[r²SCAN-D4//ωB97X-D3(BJ)] gas-phase dissociative ionization e⁻ + Si(SiMe3)Cl2 → Si(SiMe3)Cl⁺ + Cl + 2 e⁻ (remark: not checked against measurements): thermodynamic threshold energy at 0 K = 11.18 eV
[r²SCAN-D4//ωB97X-D3(BJ)] the gas-phase dissociative ionization e⁻ + InCl2(NHtBu) → InCl2⁺ + NHtBu + 2 e⁻ (remark: not checked against measurements): thermodynamic threshold energy at 0 K = 10.71 eV
[r²SCAN-D4//ωB97X-D3(BJ)] gas-phase dissociative ionization e⁻ + Htfac → CF3C(OH)CHC(O)CH2⁺ (rearranged) + H + 2 e⁻, parent molecule: trifluoroacetylacetone (enol): thermodynamic threshold energy at 0 K = 12.17 eV
[PBE0-D3(BJ)//ωB97X-D3(BJ)] dissociative attachment process e + AlHFCl → F⁻ + AlHCl in the gas phase (remark: not checked against measurements): thermodynamic threshold energy at 0 K = 3.23 eV
[PBE0-D3(BJ)//ωB97X-D3(BJ)] dissociative (e,2e) reaction of gas-phase AuF leading to F⁺ and atomic Au (remark: not checked against measurements): thermodynamic threshold energy at 0 K = 20.32 eV
[r²SCAN-D4//ωB97X-D3(BJ)] the gas-phase dissociative electron attachment e⁻ + NiCl2(SMe2) → NiCl(SMe2) + Cl⁻ (remark: not checked against measurements): thermodynamic threshold energy at 0 K = -0.13 eV
[B2GP-PLYP-D3(BJ)//ωB97X-D3(BJ)] dissociative electron attachment to gas-phase NbF₅(CO) yielding NbF₄(CO)⁻ + F (remark: not checked against measurements): thermodynamic threshold energy at 0 K = 3.10 eV
[B2GP-PLYP-D3(BJ)//ωB97X-D3(BJ)] dissociative electron attachment to gas-phase BHI yielding BH⁻ + I (remark: not checked against measurements): thermodynamic threshold energy at 0 K = 2.75 eV